When CsNiI$_3$ (Pm$\bar{3}$m) is calculated with r2SCAN+rVV10 fit to orders, the spin-wave bandwidth (total-energy mapping method) is 249 meV, the Weiss temperature θ from a fit to spin-configuration energies is -1264 K and the spin-wave velocity (total-energy mapping) is 118.4 km s⁻¹. Measurements on CsNiI3 (P63/mmc) find a Curie-Weiss temperature of -250 K (Curie-Weiss fit above 190 K, magnetic susceptibility).
We ran r2SCAN+U fit to orders on KCr(SO4)2 (P-3) and found that its spin-wave bandwidth (total-energy mapping method) is 2 meV, its Weiss temperature θ from a fit to spin-configuration energies is 9 K and its spin wave stiffness coefficient from exchange constants fitted to spin configurations is 1 meV Å².